Computed values

When the (111) surface of Ca6Mg2N in Fm-3m (17.7 Å film) is calculated with HSEsol, the electronic density of states near the Fermi level (within about 0.2 eV) is 0.645 states/eV per atom. We ran LDA on CaIrSn in #129 and found that its electronic density of states near the Fermi level (within about 0.2 eV) is 0.491 states/eV per atom. When the (001) surface of PdNi4Cu4 in I4/mmm (5.3 Å film) is calculated with HSE06, the electronic density of states near the Fermi level (within about 0.2 eV) is 0.228 states/eV per atom, the spin polarization P close to the Fermi level is 0.29 % and the max. atomic spin moment m_s is 0.985 Bohr magnetons. We ran GGA-PBEsol on La₂AsTe(112̄0) in #166 (11.0 Å film) and found that its electronic density of states near the Fermi level (within about 0.2 eV) is 0.461 states/eV per atom. When Ta₅W₄Ru(110) in #123 (6.8 Å film) is calculated with r²SCAN, the electronic density of states near the Fermi level (within about 0.2 eV) is 0.966 states/eV per atom. We ran HSE06 on BaSi₂(101̄1) in #191 (14.5 Å film) and found that its electronic density of states near the Fermi level (within about 0.2 eV) is 0.314 states/eV per atom. We ran SG4 on the (11-20) surface of PdPt2Sb2 in R-3m (8.0 Å film) and found that its electronic density of states near the Fermi level (within about 0.2 eV) is 0.516 states/eV per atom. When TaTi2SiC4 in P3m1 is calculated with r²SCAN, the electronic density of states near the Fermi level (within about 0.2 eV) is 0.268 states/eV per atom. We ran HSE06 on Sc₅Ni₄Zn(101) in #123 (12.4 Å film) (remark: doubtful) and found that its electronic density of states near the Fermi level (within about 0.2 eV) is 0.529 states/eV per atom. We ran GGA-PBEsol on Ca₂GaSi in #38 and found that its electronic density of states near the Fermi level (within about 0.2 eV) is 0.329 states/eV per atom and its mean carrier speed at the Fermi energy is 4.129 10⁵ m/s. We ran r²SCAN on Ti₃Nb₂Ru₅(110) in #123 (6.5 Å film) (remark: doubtful) and found that its electronic density of states near the Fermi level (within about 0.2 eV) is 0.671 states/eV per atom. We ran GGA-PBEsol on TiTa₂Ru₄Al(112̄0) in #166 (4.3 Å film) and found that its electronic density of states near the Fermi level (within about 0.2 eV) is 0.615 states/eV per atom. We ran HISS on a film, in (100) orientation, of CaMgGa₂Al (about 11 Å thick, with Sn for the outermost Al) and found that its electronic density of states near the Fermi level (within about 0.2 eV) is 0.311 states/eV per atom. When the (10-11) surface of Hf2Zr3N4 in P-3m1 (5.4 Å film) is calculated with r²SCAN, the electronic density of states near the Fermi level (within about 0.2 eV) is 0.539 states/eV per atom. When a film, in (101̄0) orientation, of Ti₃In₃Al₂ (about 13 Å thick (on the ordered crystal's own axes)) is calculated with GGA-PBEsol, the electronic density of states near the Fermi level (within about 0.2 eV) is 0.746 states/eV per atom. When YCuBi₂(100) in #129 (6.7 Å film) is calculated with BLYP, the electronic density of states near the Fermi level (within about 0.2 eV) is 0.505 states/eV per atom. When the (110) surface of TiVMoCo in F-43m (6.3 Å film) is calculated with GGA-PBEsol, the electronic density of states near the Fermi level (within about 0.2 eV) is 1.130 states/eV per atom. When the (100) surface of Zr3Ta2C5 in C2/m (4.7 Å film) is calculated with AM05, the electronic density of states near the Fermi level (within about 0.2 eV) is 0.874 states/eV per atom. When MgIrO₄(001) in #14 (5.0 Å film) is calculated with GGA-PBEsol, the electronic density of states near the Fermi level (within about 0.2 eV) is 0.904 states/eV per atom. We ran HSE12s on RbMnP(100) in #129 (13.4 Å film) and found that its electronic density of states near the Fermi level (within about 0.2 eV) is 0.341 states/eV per atom, its spin polarization P close to the Fermi level is -6.51 % and its max. atomic spin moment m_s is 4.170 Bohr magnetons. When Zr₂TaRh in #123 is calculated with GGA-PBEsol, the electronic density of states near the Fermi level (within about 0.2 eV) is 0.887 states/eV per atom and the mean carrier speed at the Fermi energy is 3.738 10⁵ m/s. We ran HSE06 on In₄GaTe₃Se₂(010) in #160 (6.3 Å film) and found that its electronic density of states near the Fermi level (within about 0.2 eV) is 0.199 states/eV per atom. When a film, in (110) orientation, of Sc₃Ru₂Co (about 9 Å thick ({110} on the underlying cubic axes), with Rh for the outermost Co) is calculated with BEEF-vdW, the electronic density of states near the Fermi level (within about 0.2 eV) is 0.886 states/eV per atom. We ran vdW-DF-C09 on LaZrNi₂Ge₂ in #164 and found that its electronic density of states near the Fermi level (within about 0.2 eV) is 0.604 states/eV per atom. We ran r²SCAN on the (001) surface of Fe4B3 in C2/c (11.1 Å film) and found that its electronic density of states near the Fermi level (within about 0.2 eV) is 0.487 states/eV per atom, its spin polarization P close to the Fermi level is -14.11 % and its max. atomic spin moment m_s is 2.697 Bohr magnetons. We ran LDA on Co₂NiAl₃(110) in #123 (8.0 Å film) and found that its electronic density of states near the Fermi level (within about 0.2 eV) is 0.633 states/eV per atom. We ran LDA on NiAgCu₂(112̄0) in #166 (5.2 Å film) and found that its electronic density of states near the Fermi level (within about 0.2 eV) is 0.761 states/eV per atom, its spin polarization P close to the Fermi level is -36.57 % and its max. atomic spin moment m_s is 0.374 Bohr magnetons. When the (11-20) surface of NiAl6 in R-3 (11.0 Å film) is calculated with r2SCAN+rVV10, the electronic density of states near the Fermi level (within about 0.2 eV) is 0.363 states/eV per atom. We ran BEEF-vdW on the (100) surface of VCoGe in Pnma (8.9 Å film) and found that its electronic density of states near the Fermi level (within about 0.2 eV) is 0.645 states/eV per atom. When Rh₄PtGa₅(101) in #123 (8.6 Å film) is calculated with GGA-PBEsol, the electronic density of states near the Fermi level (within about 0.2 eV) is 0.433 states/eV per atom. When a film, in (101̄0) orientation, of Y₃Ni₂CuAl₃ (about 12 Å thick (on the ordered crystal's own axes)) is calculated with HSE06, the electronic density of states near the Fermi level (within about 0.2 eV) is 0.629 states/eV per atom. We ran HSE06 on Sc₅IrNi₄(110) in #123 (8.8 Å film) and found that its electronic density of states near the Fermi level (within about 0.2 eV) is 0.406 states/eV per atom.